DFT results

r2SCAN+rVV10 predicts that Ba2ZnPuS5 (space group Cmc21) has an electron occupation of the 5p subshell per barium atom of 6.0, a VBM-referenced center of mass of the occupied Ba 5p partial DOS of -11.86 eV, an electron occupation of the 3d subshell per zinc atom of 10, a VBM-referenced center of mass of the occupied Zn 3d partial DOS of -6.12 eV, an electron occupation of the 6d subshell per plutonium atom of 2.5 and an electron occupation of the 5f subshell per plutonium atom of 5.1.
r²SCAN gives SnNi (space group P6/mmm) a DOS(E<sub>F</sub>) (with SOC) of 0.61 per eV per atom.
r2SCAN+rVV10 predicts that Th<sub>4</sub>GeTe<sub>4</sub> (space group C2/m) has a R(450 nm) of 31 %, a R(550 nm) of 26 %, a R(633 nm) of 23 % and a R(650 nm) of 21 %.
r2SCAN+U+rVV10 shifted to the HSE06 gap gives (H<sub>3</sub>O)FeMo<sub>2</sub>O<sub>8</sub>·2H<sub>2</sub>O (space group P1) a refractive index at 589 nm in a direction 31° from the b axis of 1.90, an index of refraction at 32° to the a-axis for a wavelength of 589 nm of 1.94 and a principal refractive index at 589 nm (axis inclined 28° to c) of 2.02.